transition-state theory on PBEsol with r2SCAN+rVV10's prefactor gives a single Al adatom at an A step (with a square microfacet) of Re(0001) (remark: the same calculation in r2SCAN+rVV10 missed its lab check on barriers) a rate per path of descending the step by a hop (25 °C) of 1.1e+06 s⁻¹, a rate per path of descending the step by a hop (100 °C) of 2.2e+07 s⁻¹, a rate per path of descending the step by a hop (250 °C) of 6.8e+08 s⁻¹ and a rate per path of descending the step by a hop (400 °C) of 4.6e+09 s⁻¹.
transition-state theory on RPBE gives one Zr adatom at the A step of Ni(111), the step with a square microfacet (remark: the same calculation in r2SCAN+rVV10 missed its lab check on barriers) a rate per path of descending the step by a hop (25 °C) of 0.0020 s⁻¹, a rate per path of descending the step by a hop (100 °C) of 1.8 s⁻¹, a rate per path of descending the step by a hop (250 °C) of 4200 s⁻¹ and a rate per path of descending the step by a hop (400 °C) of 310000 s⁻¹.